Compound & Case & Functional & Remark & Result \\
\hline
amorphous Ga-Zn oxide (Ga:Zn = 1:1) & O atom (neighbours Ga at 1.86 Å (which has 4 O), Ga at 1.88 Å (4 O), Zn at 2.04 Å (4 O); 3.5 Å from the defect) at an O vacancy (charge 0; the missing O was bonded to 2 Ga and 1 Zn; nearest metals Ga at 1.2 Å, Ga at 1.7 Å, Zn at 2.7 Å, Ga at 3.1 Å and Zn at 3.3 Å) & HSE06 on r2SCAN geometries & such values missed their lab check; a learned potential made the glass & C_Q(¹⁷O) 4.18 MHz; quadrupole asymmetry parameter η 0.31 \\
amorphous In-Ga oxide (In:Ga = 1:5) & O atom (bonded to 1 In and 2 Ga; to 1 In and 3 Ga without the defect; 2.75 Å from the defect) at an O vacancy holding one H (charge -1; as H on metal; the missing O was bonded to 1 In and 2 Ga; nearest metals Ga at 1.7 Å, In at 1.9 Å, Ga at 2.1 Å, Ga at 3.1 Å and Ga at 3.6 Å) & HSE06 on r2SCAN geometries & such values missed their lab check; a learned potential made the glass; metals trap two of the electrons, and in HSE06 such forms are almost never as stable as charge +1 & C_Q(¹⁷O) 4.54 MHz \\
amorphous oxide with a metal composition of In:Ga:Zn = 2:3:1 & O atom (bonded to 1 In, 1 Ga and 2 Zn; 2.81 Å from the defect) at interstitial H (charge -1; as a hydroxyl; nearest metals Ga at 2.3 Å, In at 2.7 Å, In at 2.8 Å, In at 3.1 Å and Ga at 3.2 Å) & LAK on r2SCAN geometries & such values missed their lab check; a learned potential made the glass; it may ionize in a larger cell; metals trap two of the electrons, and in HSE06 such forms are almost never as stable as charge +1 & C_Q(¹⁷O) 2.27 MHz \\
a-Ga-Zn-O (cation ratio Ga:Zn = 5:1) & O atom (bonded to 2 Ga; to 2 Ga and 1 Zn without the defect; 1.55 Å from the defect) at interstitial H (charge -1; as a hydroxyl; nearest metals Ga at 2.3 Å, Ga at 2.4 Å, Ga at 2.4 Å, Zn at 2.7 Å and Ga at 3.1 Å) & r²SCAN & such values missed their lab check; a learned potential made the glass; metals trap two of the electrons; includes a lasting rearrangement of the glass & C_Q(¹⁷O) 4.15 MHz; quadrupole asymmetry parameter η 0.78 \\
amorphous In-Ga oxide (In:Ga = 1:1) & O atom (bonded to 1 In and 2 Ga; to 1 In and 3 Ga without the defect; 3.82 Å from the defect) at interstitial H (charge -1; as a hydroxyl; nearest metals Ga at 2.4 Å, In at 2.5 Å, In at 2.6 Å, Ga at 2.6 Å and Ga at 2.8 Å) & HSE06 on r2SCAN geometries & such values missed their lab check; a learned potential made the glass; it may ionize in a larger cell; metals trap two of the electrons, and in HSE06 such forms are almost never as stable as charge +1; includes a lasting rearrangement of the glass & C_Q(¹⁷O) 5.18 MHz \\
a-Ga-Zn-O (cation ratio Ga:Zn = 1:5) & O atom (bonded to 4 Zn; to 5 Zn without the defect; 3.05 Å from the defect) at interstitial H (charge -1; as a hydroxyl; nearest metals Zn at 2.4 Å, Zn at 2.6 Å, Zn at 2.7 Å, Zn at 2.7 Å and Zn at 2.7 Å) & LAK on r2SCAN geometries & such values missed their lab check; a learned potential made the glass; metals trap two of the electrons, and in HSE06 such forms are almost never as stable as charge +1; includes a lasting rearrangement of the glass & C_Q(¹⁷O) 2.58 MHz \\
a-In-Zn-O (cation ratio In:Zn = 2:1) & O atom (bonded to 4 In; to 3 In without the defect; 2.58 Å from the defect) at an O vacancy holding two H (charge 0; as two H on metals; the missing O was bonded to 3 In and 1 Zn; nearest metals In at 2.0 Å, In at 2.1 Å, In at 2.4 Å, Zn at 2.7 Å and In at 3.3 Å) & LAK on r2SCAN geometries & such values missed their lab check; a learned potential made the glass & C_Q(¹⁷O) 2.37 MHz \\
amorphous oxide with a metal composition of In:Ga:Zn = 1:3:6 & O atom (bonded to 1 In, 1 Ga and 1 Zn; 3.47 Å from the defect) at an O vacancy (charge +2; the missing O was bonded to 1 In and 3 Zn; nearest metals Zn at 2.2 Å, Zn at 2.2 Å, Zn at 2.3 Å, In at 2.4 Å and Zn at 3.0 Å) & LAK on r2SCAN geometries & such values missed their lab check; a learned potential made the glass; includes a lasting rearrangement of the glass & C_Q(¹⁷O) 2.82 MHz \\